Simulation summary

α-cristobalite SiO2(101) surface with 4.9 single silanol groups per nm², band of the Si-O stretch of OH bonded to Si (mixed with the motion of the slab's own bonds; the lower in wavenumber of 2 such; one mode per cell) at the reacting site after the step O-Hf(C5H5)(NMe2)2* → O-HfH(C5H5)(NMe2)* + MeN=CH2 (earlier: HfCp(NMe2)3 binds at O-H and loses NMe2 as HNMe2), 1.6 nm² cell | rev-vdW-DF2 (remark: such values missed their lab check in r2SCAN+rVV10; the product may have lower forms) | harmonic wavenumber 882 cm-1
(Ca, Hf) co-substituted perovskite BaTiO3 (2 Ca on Ba sites and 2 Hf on Ti sites per 8 formula units), one quasi-random cell, stress-free, space group Cm, pseudocubic axes a ≤ b ≤ c | PBEsol (remark: not checked against measurements; its symmetry isn't settled) | lattice constant a 3.976 Å | lattice constant b 3.976 Å | lattice constant c 4.106 Å | volume per formula unit 64.90 Å³ | mean bond angle at the anions that join octahedra 171.4 degrees | largest deviation of a cell angle from 90° 0.3 degrees
ligand-exchange pathway from BBr3 + Al(CH3)2Cl to BBr2Cl + Al(CH3)2Br in the gas phase | ωB97M-V//ωB97X-D3(BJ) (remark: not checked against measurements) | transition-state enthalpy at 298 K (relative to the separated reactants, singlet path, step 1 of 2) -21.8 kJ/mol
the reaction SiH2Cl2* → SiHCl2* + H* on Si-terminated tetragonal WSi2(112) precovered with 14.5 O per nm², 1.24 nm² cell | harmonic transition-state theory on optB88-vdW//rev-vdW-DF2 (remark: the same calculation in rev-vdW-DF2 missed its lab check on clean surfaces' barriers; the layer has a lower arrangement that the search missed; the barrier may be too high, as the path starts above the reactants' lowest state; the surface itself rearranges; the layer rearranges into a higher form than its reference, and a lower one may exist; may include a further rebuilding of the surface) | log10 of the reaction probability per collision from the gas (300 °C, if the layer doesn't block it) -22.7
HCOOH* → COOH* + H* on Mo(321) precovered with 10.8 F/nm², 1.11 nm² cell | harmonic transition-state theory on rev-vdW-DF2 (remark: this method missed its lab check on clean surfaces' barriers; any barrier to entering the layer is left out) | log10 of the reaction probability per collision from the gas (300 °C, if the layer doesn't block it) -4.7
wurtzite AlN, beryllium-on-aluminum substitution neighboring a magnesium-on-aluminum substitution, charge -1, spin 1/2, about Cs symmetry, nucleus: Al with 4 N at 1.87 to 1.92 Å, 2.79 Å from the atom with the most spin | PBEsol on HSE06 geometries (remark: the sign means little, as η is near 1) | quadrupole coupling eQVzz/h of ²⁷Al 3.85 MHz
Si (space group P63/mmc, No. 194), hexagonal-diamond structure, in shear on (0001) along [2-1-10], other stresses relaxed | RPBE | true shear stress (at 21% shear strain) 8.39 GPa | true shear stress (at 24.5% shear strain) 8.63 GPa | true shear stress (at 28% shear strain) 8.30 GPa
HBr/a-HfO2 (coverage 5.0 nm⁻², clean starting surface), 1.20 nm² cell | r²SCAN+rVV10 (remark: a rebuilt layer, which a real surface needn't reach; one patch of a glass that a learned potential made) | shift of the vacuum level from the unmodified surface (against the potential deep in the slab) 0.37 eV
β-Si3N4(0001) covered with OH (6.0 nm⁻²) and NH (6.0 nm⁻²), gain peak (mostly the O-H stretch of hydrogen-bonded OH bonded to Si) in the infrared difference spectrum (after less before, reacting groups only, field normal to the surface, 20 cm-1 line width) of the step O-H* + Hf(NMe2)4 → O-Hf(NMe2)3* + HNMe2, 1.5 nm² cell | r²SCAN+rVV10 (remark: not checked against measurements; the product may have lower forms) | infrared intensity gained (per cell, as that of one line of the same height) 4.6 km/mol
HfSiO4 (space group I41/amd), Al on Si's site next to N on O's site, charge +3, spin 1/2, about C1 symmetry, nucleus: Al with 4 O at 1.70 to 1.81 Å, part of the defect, 2.91 Å from the atom with the most spin | DD-PBE0 on HSE06 geometries | quadrupole coupling eQVzz/h of ²⁷Al -13.9 MHz | net spin on the atom (in its Voronoi cell) 0.000 electrons
GaN(0001), with three Cl for every four top Ga atoms, reaction Ga* + Cl* + C2H6(g) → Ga(C2H5)* + HCl(g) at a top Ga atom (originally bonded to 3 N and 2 Cl), 1.05 nm² cell | HSE06-D3(BJ)//r²SCAN+rVV10 (remark: not checked against measurements; the polar slab has an unscreened field) | reaction energy of the ligand's uptake 1.45 eV
ring opening of adsorbed cyclo[CCCHCHCH] to adsorbed CHCHCCCH on the mixed Co/Si-terminated CoSi2(110) surface | harmonic transition-state theory on r²SCAN+rVV10//rev-vdW-DF2 (remark: the same calculation in rev-vdW-DF2 missed its lab check on barriers; the surface itself rearranges; the barrier may be far too high, as the path may not begin at the reactant's lowest pose) | log10 of the forward rate constant in s⁻¹ (200 °C) -4.6 | log10 of the forward rate constant in s⁻¹ (300 °C) -1.4 | log10 of the forward rate constant in s⁻¹ (400 °C) 0.9 | log10 of the backward rate constant in s⁻¹ (300 °C) 3.4
N at the coincidence interface of Mo(110) with two sheets of graphene, one solute atom per 1.12 nm², matched at 16:22 surface cells, rotated by 6.2°, graphene strained by -0.1% and -2.6% | RPBE+D4 (remark: the same calculation in r2SCAN missed its lab check; an idealized interface, with no sites tried inside the graphene; its dispersion energy is unsure; its electronic state is unsure) | Rice-Wang change in the work of separation per solute atom (negative if embrittling) (solute on the Mo fracture surface) -0.76 eV
dissociation of adsorbed TaBr into adsorbed Ta and Br on the Al-terminated Al3Ta(110) surface precovered with 9.3 C per nm², 1.4 nm² cell | harmonic transition-state theory on rev-vdW-DF2 (remark: this method missed its lab check on clean surfaces' barriers; the surface itself rearranges; an adsorbed state may be short-lived; the layer has a lower arrangement that the search missed; the search may have missed a lower arrangement of the layer; may include a further rebuilding of the surface) | log10 of the forward rate constant in s⁻¹ (200 °C) -2.9 | log10 of the forward rate constant in s⁻¹ (300 °C) -0.2 | log10 of the forward rate constant in s⁻¹ (400 °C) 1.6
short-circuited metal-insulator-metal stack (metal: Au(111), insulator: wurtzite Zn0.67Mg0.33O(0001)), 8 cation planes thick, ordered alloy with zigzag chains of the rarer cation, fcc Au strained to fit the film, abrupt single-domain model, at the interface that the polarization points away from | r²SCAN+rVV10 (remark: not checked against measurements; an electrode reconstructed) | areal density of contacts from the film's Mg to the electrode's Au 7.3 per nm² | shortest length of contacts from the film's Mg to the electrode's Au 3.22 Å | mean length of contacts from the film's Mg to the electrode's Au 3.23 Å
the reaction Cu(hfac)(vtms)* + H* → Cu(vtms)* + Hhfac* on Al-terminated θ-CuAl2(001) precovered with 13.7 H per nm², 1.83 nm² cell, Hhfac: hexafluoroacetylacetone (enol), hfac: hexafluoroacetylacetonate, vtms: vinyltrimethylsilane, SiC5H12 | rev-vdW-DF2 (remark: the surface itself rearranges; the layer rearranges into a higher form than its reference, and a lower one may exist; may include a further rebuilding of the surface) | Cu-O distance in the transition state (breaking bond) 2.98 Å | O-H distance in the transition state (forming bond) 1.29 Å | magnitude of the transition state's imaginary frequency (rigid slab) 1301 cm-1 | net Bader charge on the adsorbate in the transition state -3.11 e | zero-point correction to the forward barrier -0.05 eV
reaction Ir(hfac)(CO)2(g) + 9/2 CH3CH2OH(g) → Ir(s) + 9/2 CH3CHO(g) + 3/2 C2H2(g) + 4 CO(g) + 1/2 H2(g) + 6 HF(g), hfac: hexafluoroacetylacetonate | ωB97M(2) with measured sublimation enthalpies (remark: the same calculation in ωB97M-V missed its lab check) | reaction enthalpy at 298 K 5.68 eV
gaseous NiHCl2I | ωB97M-V//ωB97X-D3(BJ) (remark: spin-contaminated; a species has a lower, rearranged form) | energy of the triplet relative to the singlet 0.9 kJ/mol
aqueous conversion of [Te(C4H3O6)(OH)4]⁻ (octahedral, singlet, ligand bound by 2 alcohol O, protonated at carboxyl O) to [TeO(C4H4O6)(OH)3]⁻ (octahedral, singlet, ligand bound by 2 alcohol O, protonated at carboxyl O ×2), balanced by liquid water; ligand, in any protonation state: L-tartrate | ωB97M-V/SMD//B3LYP-D4 with no outer waters (remark: not checked against measurements) | standard Gibbs energy change at 25 °C 7.6 kJ/mol
tetragonal (P42/nmc) HfO2 with Tb on 6.25% of the cation sites and compensating vacancies on 1.56% of the O sites, stress-free, one quasi-random Hf30Tb2O63 cell | r2SCAN (remark: the same calculation in r2SCAN+rVV10 missed its lab check; the tetragonal cell has distorted in this method) | energy relative to the polar Pca21 phase 38.1 meV per formula unit
hydrogen-passivated (2×1) reconstruction of the germanium (001) surface, outside the reaction site, reaction GeH3C4H9(g) → GeH2C4H9* + H* (dissociative adsorption) at the two atoms of one dimer (bare Ge and bare Ge), 2.56 nm² cell | r²SCAN+rVV10 (remark: not checked against measurements) | adsorption energy before reaction (negative if bound) -0.61 eV | reaction energy (from the separated reactants to the product) -2.01 eV
solid La(thd)3(C7H10N2) (C7H10N2 has SMILES CN(C)c1ccncc1), molecular crystal, space group P21, 2 formula units per primitive cell, hypothetical packing copied from the Sm analogue | rev-vdW-DF2 | mean La-O bond length 2.436 Å | mean La-N bond length 2.673 Å | shortest intermolecular C-H contact 2.68 Å | shortest intermolecular H-H contact 2.12 Å | shortest intermolecular C-C contact 3.38 Å | shortest intermolecular La-C contact 4.29 Å
hydroxylated alpha-phase Al2O3 (0001) with 15.3 × 10¹⁴ bridging OH groups per cm², surface O atom (bonded to H and 2 Al, and to Ti of the adsorbate; level with the adsorbate-free surface's top heavy atom) beside the adsorbed product of the step O-H* + O-TiCl3* → (O)2TiCl2* + HCl (earlier: TiCl4 binds at O-H and loses Cl as HCl), coverage 0.73 per nm² | HSE06 ΔSCF on r²SCAN+rVV10 geometries (remark: its lab check passed, but had no case like this; the product may have lower forms) | core-level O 1s binding energy (from the vacuum level of the adsorbate-free surface, calibrated to one measured line) 536.23 eV | core-level O 1s binding-energy shift (relative to the substrate's own line) 2.08 eV
O vacancy occupied by two H in amorphous Ga-Zn oxide with Ga:Zn = 1:1 | HSE06 (remark: a learned potential made the glass; not checked against measurements) | standard deviation over sites of the lowest single-hop barrier (charge 0, from two H on metals to one H on metal and a hydroxyl) 0.10 eV
C (space group Fd-3m, No. 227), substitutional cobalt impurity, charge -1, spin 1, about C3v symmetry, nucleus: Co with 4 C at 1.76 Å, part of the defect and with the most spin | HSE06 (remark: not checked against measurements) | quadrupole coupling eQVzz/h of ⁵⁹Co 201 MHz | field-gradient asymmetry η 0.00
4H-SiC, beryllium-on-silicon substitution neighboring a magnesium-on-silicon substitution, 4H polytype, charge 0, spin 1, on the hexagonal site of Si and the hexagonal site of Si, about C1 symmetry, nucleus: C with 3 Si at 1.86 to 1.90 Å, 5.52 Å from the atom with the most spin | r²SCAN on HSE06 geometries (remark: may be spin-contaminated; in a test radical the isotropic part was over 25% off the all-electron value) | isotropic ¹³C hyperfine coupling a -25.6 MHz | axial ¹³C hyperfine coupling b (A∥ = a + 2b) -12.2 MHz
Ga-Zn-O in the amorphous phase (Ga:Zn at. ratio 5:1), O atom (bonded to 2 Ga and 1 Zn; 3.93 Å from the defect) at interstitial H (charge -1; as a hydroxyl; nearest metals Ga at 2.5 Å, Zn at 2.6 Å, Ga at 2.7 Å, Zn at 2.8 Å and Ga at 3.0 Å) | HSE06 on r²SCAN geometries (remark: such values missed their lab check; a learned potential made the glass; metals trap two of the electrons) | quadrupole coupling C_Q of ¹⁷O 4.13 MHz
surface reaction NiHCl* + H* ⟶ NiCl* + H2* on the Ni(111) slab | rev-vdW-DF2 (remark: this method missed its lab check) | activation barrier from the separately adsorbed reactants 1.06 eV
reaction Ru(Me-amd)2(CO)2* + H* → Ru(Me-amd)(CO)2* + HMe-amd* on Ru(0001) precovered with 10.1 H per nm², 1.59 nm² cell, HMe-amd: N,N'-dimethylacetamidine, Me-amd: N,N'-dimethylacetamidinate | RPBE//rev-vdW-DF2 (remark: the search may have missed a lower arrangement of the layer; the barrier may be too low, as DFT didn't follow the whole path) | activation barrier from the separately adsorbed reactants 1.07 eV
gas-phase protolysis NiCp(NO) + N2H4 → Ni(NH2NH)(NO) + CpH | PBE0-D3(BJ)//ωB97X-D3(BJ) (remark: the same calculation in ωB97M-V missed its lab check on transition metals' reaction enthalpies; spin-contaminated) | reaction enthalpy at 298 K 135.2 kJ/mol
hydroxylated hexagonal La2O3(0001) surface with 10.0 OH/nm², reaction O-H* + Zr(NEtMe)4 → O-Zr(NEtMe)3* + HNEtMe (first ligand exchange), 1.20 nm² cell | ωB97M-V//r²SCAN+rVV10 (remark: r2SCAN+rVV10 missed its lab check on barriers; crowded by its periodic images; includes a rearrangement after desorption) | overall barrier (largest rise from any state to a later one, desorption included) 0.34 eV
solid Sn(C7H5O2)2(Me)2 (C7H5O2 has SMILES O=c1cccccc1[O-]), molecular crystal, space group P21/c, 4 formula units per primitive cell | rev-vdW-DF2 | density 1.700 g/cm³ | lattice constant along the unique axis 14.096 Å | lowest optical phonon wavenumber at Γ 6 cm-1